Computed values

We ran r²SCAN+rVV10 on CaSc2Pd3 (space group P4/mmm) (in the unit cell of CaSc2Ni3) and found that its density of states within about 0.2 eV of the Fermi level is 0.515 states/eV per atom.